Simulation summary

According to PBEsol ΔSCF on r2SCAN+rVV10 geometries, a surface Hf atom (bonded to 6 O, and to F of the adsorbate; 1.9 Å below the adsorbate-free surface's top heavy atom) beside intact adsorbed SF6 on hydroxyl-covered monoclinic HfO2(-111) with OH densities of 2.3 nm⁻² (terminal) and 2.3 nm⁻² (bridging) (coverage 0.76 × 10¹⁴ cm⁻²) (remark: its lab check passed, but had no case like this; less sure for a transition metal in a compound) has a Hf 4f7/2 relative binding energy (substrate line set to zero) of -0.07 eV.